Computed values

## hydroxylated (101) face of α-cristobalite SiO2 with 4.9 OH nm⁻² present as single silanols, band of the Si-O stretch of OH bonded to Si (mixed with the bend of OH bonded to Si; motion of the slab's own bonds; 4 modes per cell) at the reacting site before the step O-H* + GaMe3 → O-GaMe2* + CH4, 1.6 nm² per periodic cell
DFT-PBEsol results
remark: such values missed their lab check in r2SCAN+rVV10
harmonic wavenumber (intensity-weighted mean): 905 cm-1

## Si(001)-2×1 with all other surface sites capped by H, band of the C-H stretch of CH bonded to C and Si (2 modes per cell) at the reacting site after the step C2H2(g) → C2H2* (at the two atoms of one dimer (bare Si and bare Si)), 2.4 nm² per periodic cell
rev-vdW-DF2 results
remark: the product may have lower forms
harmonic wavenumber (intensity-weighted mean): 3023 cm-1

## 4H-SiC (P63mc), Si on C's site next to vanadium (V, which isn't a vacancy) on Si's site, 4H polytype, charge +2, Cs symmetry, local vibrational mode: the 3rd highest of 5, mostly of atoms other than the defect's Si, in a phonon gap
RPBE at r2SCAN's lattice results
remark: its lab check passed, but had no case like this
harmonic wavenumber: 680 cm-1

## (10-10) surface of AlN with one NH2 group bonded to each outermost aluminum and one hydrogen atom to each outermost nitrogen, band of the umbrella of CH3 bonded to C (mixed with the wag of CH2 bonded to C and N; 4 modes per cell) at the reacting site after the step N-H* + Hf(NEtMe)4 → N-Hf(NEtMe)3* + HNEtMe, 0.9 nm² per periodic cell
DFT-PBEsol results
remark: the product may have lower forms
harmonic wavenumber (intensity-weighted mean): 1325 cm-1

## gaseous NbCl2⁻, triplet, anion of: niobium dichloride
ωB97X-D3(BJ) results
remark: a ground state's spin is unsure
harmonic wavenumber (mode 1 of 4 in ascending order): 56 cm-1
harmonic wavenumber (mode 2 of 4 in ascending order): 56 cm-1
harmonic wavenumber (mode 3 of 4 in ascending order): 317 cm-1
harmonic wavenumber (mode 4 of 4 in ascending order): 368 cm-1

## gaseous InCl(OH)⁺, singlet, cation of: chloro(hydroxo)indium
ωB97X-D3(BJ) results
harmonic wavenumber (mode 1 of 6 in ascending order): 123 cm-1
harmonic wavenumber (mode 2 of 6 in ascending order): 141 cm-1
harmonic wavenumber (mode 3 of 6 in ascending order): 450 cm-1
harmonic wavenumber (mode 4 of 6 in ascending order): 719 cm-1
harmonic wavenumber (mode 5 of 6 in ascending order): 874 cm-1
harmonic wavenumber (mode 6 of 6 in ascending order): 3819 cm-1

## Si0.25Ge0.75(001)(2×1) with chemisorbed H on all spectator sites, band of the umbrella of GeH3 bonded to Si (2 modes per cell) at the reacting site after the step Ge2H6(g) → GeH3* + GeH3* (at the two atoms of one dimer (bare Si and bare Si)), 2.5 nm² per periodic cell
r2SCAN+rVV10 results
remark: the product may have lower forms
harmonic wavenumber (intensity-weighted mean): 771 cm-1
harmonic wavenumber with D in place of H: 553 cm-1

## alpha-Al2O3 (R-3c, no. 167), pair made of C on the O site and Hf on the Al site (C_O–Hf_Al), charge -1, C1 symmetry, local vibrational mode: the 2nd highest of 2
DFT-r2SCAN results
remark: its lab check passed, but had no case like this
harmonic wavenumber: 933 cm-1
harmonic wavenumber (¹³C in place of ¹²C at the defect's C): 910 cm-1

## amorphous HfO2 with 6.7 OH/nm², band of the O-H stretch of OH bonded to two Hf (the highest in wavenumber of 3 such; one mode per cell), 1.2 nm² per periodic cell
rev-vdW-DF2 results
remark: such values missed their lab check in r2SCAN+rVV10; one small patch, and a learned potential made the glass
harmonic wavenumber: 3725 cm-1

## wurtzite GaN (P63mc), interstitial F, charge -1, C3v symmetry, local vibrational mode: the highest of 4 found about its light atoms, mostly of atoms other than the defect's F
PBEsol at r2SCAN's lattice results
remark: further local modes may be missing
harmonic wavenumber: 788 cm-1

## bare Cu(111), band of the in-plane vibration of H bonded to three Cu (the lower in wavenumber of 2 such; one mode per cell) at the reacting site after the step aniline → NHPh* + H* (aniline dissociates at a bond to H), 0.9 nm² cell
rev-vdW-DF2 results
remark: such values missed their lab check in r2SCAN+rVV10; the product may have lower forms
harmonic wavenumber: 775 cm-1

## β-Si3N4(0001) functionalized with NH2 at 6.0/nm² and NH at 6.0/nm², band of the antisymmetric deformation of CH3 bonded to N (4 modes per cell) at the reacting site after the step N-H* + SiMe2(NMe2)2 → N-SiMe2(NMe2)* + HNMe2, 1.5 nm² per periodic cell
DFT-PBEsol results
remark: such values missed their lab check in r2SCAN+rVV10; the product may have lower forms
harmonic wavenumber (intensity-weighted mean): 1416 cm-1

## gaseous WSCl2⁻, doublet, anion of: dichlorosulfidotungsten
ωB97X-D3(BJ) results
remark: a ground state's spin is unsure
harmonic wavenumber (mode 1 of 6 in ascending order): 89 cm-1
harmonic wavenumber (mode 2 of 6 in ascending order): 95 cm-1
harmonic wavenumber (mode 3 of 6 in ascending order): 107 cm-1
harmonic wavenumber (mode 4 of 6 in ascending order): 355 cm-1
harmonic wavenumber (mode 5 of 6 in ascending order): 361 cm-1
harmonic wavenumber (mode 6 of 6 in ascending order): 551 cm-1

## gaseous AlBrI2⁺, doublet, cation of: bromodiiodoaluminium
ωB97X-D3(BJ) results
harmonic wavenumber (mode 1 of 6 in ascending order): 65 cm-1
harmonic wavenumber (mode 2 of 6 in ascending order): 98 cm-1
harmonic wavenumber (mode 3 of 6 in ascending order): 122 cm-1
harmonic wavenumber (mode 4 of 6 in ascending order): 206 cm-1
harmonic wavenumber (mode 5 of 6 in ascending order): 312 cm-1
harmonic wavenumber (mode 6 of 6 in ascending order): 599 cm-1